Computed values

With r2SCAN meta-GGA, we obtain for F<sub>6</sub>NbRb<sub>2</sub> in P-3m1, #164 an in-plane (ab) electron effective mass of 24 m0. With r2SCAN meta-GGA, we obtain for O<sub>24</sub>Ti<sub>7</sub>Zr<sub>5</sub> in Pc, #7 an electron effective mass at 3° from the normal to the ab plane of 7.4 m0, an electron effective mass at 3° from the a axis of 11 m0 and an electron effective mass along b of 36 m0. Calculations on MnRhVO6 in P-31c with r2SCAN+U yield an in-plane (ab) electron effective mass of 2.1 m0 and an electron effective mass along c of 1.1 m0. With r2SCAN+rVV10, we obtain for Cl<sub>2</sub>Cs<sub>3</sub>I in P-3m1, #164 an in-plane (ab) electron effective mass of 0.42 m0 and an electron effective mass along c of 0.38 m0. With r2SCAN+rVV10, we obtain for Cd<sub>2</sub>K<sub>2</sub>SnTe<sub>4</sub> in C2/m, #12 an electron effective mass at 3° from the normal to the ab plane of 1.2 m0 and an electron effective mass perpendicular to that direction of 0.25 m0. Calculations on ordered Rb<sub>0.5</sub>K<sub>0.5</sub>AsO<sub>3</sub> in C2/c, #15 with r2SCAN meta-GGA yield an electron effective mass at 4° from the normal to the ab plane of 0.51 m0, an electron effective mass along b of 0.62 m0 and an electron effective mass at 4° from the a axis of 0.65 m0. Calculations on Ba<sub>3</sub>GeTe<sub>4</sub> in Pmn2<sub>1</sub>, #31 with r2SCAN+rVV10 yield an electron effective mass along c of 0.32 m0 and an electron effective mass along b of 0.32 m0. Calculations on La2OSeF2 in P63/m with r2SCAN meta-GGA yield an in-plane (ab) electron effective mass of 2.1 m0 and an electron effective mass along c of 0.44 m0. Calculations on C<sub>14</sub>H<sub>26</sub>MgO<sub>20</sub>S<sub>2</sub> in P-1, #2 with r2SCAN+rVV10 yield an electron effective mass along b of 8.9 m0 and an electron effective mass at 10° from the normal to the bc plane of 45 m0. Calculations on AlBeGaSe<sub>4</sub> in I-4, #82 with r2SCAN meta-GGA yield an in-plane (ab) electron effective mass of 0.20 m0 and an electron effective mass along c of 0.37 m0. Calculations on Br<sub>2</sub>CeO in P2<sub>1</sub>/m, #11 with r2SCAN+rVV10 yield an electron effective mass along b of 14 m0 and an electron effective mass along a direction 3° from [10−1] of 43 m0. Calculations on H<sub>6</sub>IrLa in R-3m, #166 with r2SCAN meta-GGA yield an in-plane (ab) electron effective mass of 1.3 m0 and an electron effective mass along c of 0.39 m0. Calculations on Bi<sub>3</sub>Mo<sub>2</sub>O<sub>12</sub>Y in C2/c, #15 with r2SCAN meta-GGA yield an effective electron mass at 3° to the c direction of 1.5 m0, an electron effective mass at 3° from the normal to the bc plane of 4.2 m0 and an electron effective mass along b of 12 m0. With r2SCAN+rVV10, we obtain for Ag<sub>3</sub>Se<sub>2</sub>TaTe<sub>2</sub> in Cmm2, #35 an electron effective mass along the a axis of 0.76 m0, an electron effective mass along b of 1.2 m0 and an electron effective mass along c of 1.8 m0. Calculations on KGa(SO4)2 in C2/m with r2SCAN meta-GGA yield an electron effective mass along b of 0.44 m0, an electron effective mass at 14° from the a axis of 0.89 m0 and an electron effective mass at 14° from the normal to the ab plane of 1.1 m0. Calculations on Rb10O3Br4 in I4/mmm with r2SCAN+rVV10 yield an in-plane (ab) electron effective mass of 0.38 m0 and an electron effective mass along c of 0.42 m0. Calculations on Ba<sub>2</sub>N<sub>4</sub>SrW in Pmn2<sub>1</sub>, #31 with r2SCAN meta-GGA yield an electron effective mass along c of 0.74 m0, an electron effective mass along the a axis of 0.92 m0 and an electron effective mass along b of 2.8 m0. Calculations on C34H18O2 in C2 with r2SCAN+rVV10 yield an electron effective mass along b of 4.0 m0, an electron effective mass at 2° from the normal to the ab plane of 19 m0 and an electron effective mass at 2° from the a axis of 43 m0. Calculations on C<sub>14</sub>H<sub>11</sub>FN<sub>2</sub>O<sub>3</sub> in Cc, #9 with r2SCAN+rVV10 yield an electron effective mass along c of 1.0 m0. With r2SCAN+U, we obtain for FeFr<sub>2</sub>O<sub>4</sub>Tl in I-4, #82 an in-plane (ab) electron effective mass of 0.46 m0 and an electron effective mass along c of 0.90 m0. Calculations on CdCrF<sub>5</sub> in C2/c, #15 with r2SCAN+U yield an effective electron mass at 2° to the c direction of 0.99 m0, an electron effective mass along b of 3.4 m0 and an electron effective mass at 2° from the normal to the bc plane of 3.5 m0. Calculations on KMnRuO₆ in P312 with r2SCAN meta-GGA yield an in-plane (ab) electron effective mass of 4.1 m0. With r2SCAN+U+rVV10, we obtain for Mn<sub>2</sub>NiO<sub>6</sub> in P-31m, #162 an in-plane (ab) electron effective mass of 1.8 m0 and an electron effective mass along c of 1.5 m0. With r2SCAN+rVV10, we obtain for CeNpP<sub>4</sub>Sr<sub>2</sub> in P2/m, #10 an effective electron mass at 2° to the c direction of 13 m0, an electron effective mass at 2° from the normal to the bc plane of 27 m0 and an electron effective mass along b of 40 m0.